formula	space group	system	method	energy difference ΔE with respect to the unstrained lattice [meV/atom]	tangential stress [GPa]
ordered ZnS$_{0.5}$Te$_{0.5}$	P3m1	strained +2.25% in shear between [1$\bar{1}$00] and [11$\bar{2}$0]	PET-OMAD-S (machine-learned potential)	0.978	0.590